When tetragonal Sc₂YN₃ [I4/mmm, #139] is calculated with PET-MAD-S 1.6 (machine-learned potential), the B0 is 167 GPa. When Sr3PCl3 [Pm-3m] is calculated with RPBE+D3, the me* is 0.47 m_e. When monoclinic Os₃NiSb₃As₅ [Pm, #6] (under biaxial strain of -1% in the (001) plane) is calculated with DFT-PBE, the strain energy Es is 3.290 meV/atom and the average in-plane normal stress (+ tensile, − compressive) is -2.881 GPa. When RbSnBr3 [Pm-3m] (+1% biaxial strain in the (111) plane, other dimensions held) is calculated with PET-MAD-S 1.6+D3(BJ) (machine-learned potential) (remark: without LO-TO splitting), the highest Γ-point phonon frequency is 57 cm⁻¹. We ran DFT (LDA) on trigonal GeBi₂Ga₂Te₇ [P3m1, #156] (under 3 GPa) (remark: doubtful: the average over energy may be far from the value at the Fermi level itself, and can even change the other way) and found that its D(E) averaged from about 0.4 eV below to about 0.4 eV above EF is 0.347 states/eV per atom. When Sn3Si3N8 [Pm] is calculated with DFT-PBEsol, the atomic volume is 13 Å3/atom. When monoclinic TiTa₄NbC₆ [Cm, #8] (ε_[010] = -4.5%, uniaxial) is calculated with DFT-PBE, the computed electronic band gap is 0.0 eV. We ran HSE06@PBE on rhombohedral LuLiH₂F₂ [R3m, #160] and found that its computed minimum direct energy gap is 5.440 eV. As measured, SiC (α, P63mc) has a shear modulus of 191 GPa (polycrystal, dynamic resonance) and a Young's modulus of 466 GPa (ceramic, sintered, Hexoloy). We ran DFT (LDA) on 2H-SiC [P63mc] and found that its G_VRH is 198.3 GPa, its Young's modulus (Voigt–Reuss–Hill average) is 461.9 GPa, its c11 is 531.1 GPa, its c12 is 108.7 GPa and its c13 is 52.09 GPa. We ran PBE+D3(BJ) on CuPt-ordered InP₀.₅As₀.₅ [R3m, #160] (ε_[0001] = +1%, uniaxial) and found that its atomic volume is 27 Å3/atom. We ran DFT-r2SCAN on GeSn3O8 [P312] (remark: doubtful) and found that its harmonic average of the effective mass of holes over crystal directions is 4.710 m_e. We ran DFT-PBE on rhombohedral In₂Ga₂Bi₃F₃ [R3, #146] and found that its computed electronic band gap is 0.0 eV.